compound	case	functional	remark	thermochemical reaction threshold ΔE(0 K) [eV]
gas-phase dissociative ionization e⁻ + Ta(NEtMe) → Ta + NEtMe⁺ (rearranged) + 2 e⁻	-	B2GP-PLYP-D3(BJ)//ωB97X-D3(BJ)	not checked against measurements; spin-contaminated; an atom's spin-orbit lowering may be too small	8.75
gas-phase dissociative electron attachment e⁻ + phenol → OPh⁻ + H	-	ωB97M-V//ωB97X-D3(BJ)	not checked against measurements	1.47
the gas-phase ion-pair formation e⁻ + SiEt(OMe) → SiEt⁺ + OCH3⁻ + e⁻	-	CCSD(T)//ωB97X-D3(BJ)	not checked against measurements	10.02
gas-phase ion-pair formation e⁻ + Pt(CO)2(NCMe) → Pt(CO)(NCMe)⁻ + CO⁺ + e⁻	NCMe: acetonitrile	r²SCAN-D4//ωB97X-D3(BJ)	not checked against measurements	14.04
gas-phase dissociative electron attachment e⁻ + SnCl3(OtBu) → SnCl2(OtBu) + Cl⁻	-	ωB97M-V//ωB97X-D3(BJ)	not checked against measurements	0.04
gas-phase DEA reaction SeHF + e⁻ → SeF⁻ + H	-	CCSD(T)//ωB97X-D3(BJ)	not checked against measurements	0.83
electron-impact dissociative attachment of GeFCl gas forming GeF and Cl⁻	-	PBE0-D3(BJ)//ωB97X-D3(BJ)	not checked against measurements	0.70
dissociative electron ionisation of an isolated AlF₃(CO) molecule giving neutral AlF₂(CO), F⁺ and 2 outgoing electrons	-	B2GP-PLYP-D3(BJ)//ωB97X-D3(BJ)	not checked against measurements	24.24
the gas-phase dissociative ionization e⁻ + Si(nPr)(OMe)3 → Si(nPr)(OMe)2⁺ + OCH3 + 2 e⁻	-	B2GP-PLYP-D3(BJ)//ωB97X-D3(BJ)	not checked against measurements	10.93
fragmentation of gaseous C₂F₅CN into CF₂CN and CF₃⁻ upon electron capture	parent molecule: pentafluoropropionitrile	CCSD(T)//ωB97X-D3(BJ)	not checked against measurements	2.05
reaction CFBr₂(g) + e⁻ → CBr₂⁺(g) + F⁻(g) + e⁻	-	B2GP-PLYP-D3(BJ)//ωB97X-D3(BJ)	not checked against measurements	9.53
gas-phase dissociative electron attachment e⁻ + AlMe(NMe3) → Al(NMe3) + CH3⁻	-	ωB97M-V//ωB97X-D3(BJ)	not checked against measurements	3.03
gas-phase dissociative ionization e⁻ + Si(CH2Ph)Cl3 → SiCl3 + CH2Ph⁺ + 2 e⁻	-	PBE0-D3(BJ)//ωB97X-D3(BJ)	not checked against measurements	10.58
the gas-phase dissociative ionization e⁻ + InCl3(PMe3) → InCl3⁺ + PMe3 + 2 e⁻	-	B2GP-PLYP-D3(BJ)//ωB97X-D3(BJ)	not checked against measurements	12.62
fragmentation of gaseous Al(SH)₃ into Al(SH)₂ and SH⁻ upon electron capture	-	CCSD(T)//ωB97X-D3(BJ)	not checked against measurements	1.72
gas-phase dissociative ionization e⁻ + Al(NEtMe)3 → Al(NEtMe)2⁺ + NEtMe + 2 e⁻	-	ωB97M-V//ωB97X-D3(BJ)	not checked against measurements	9.53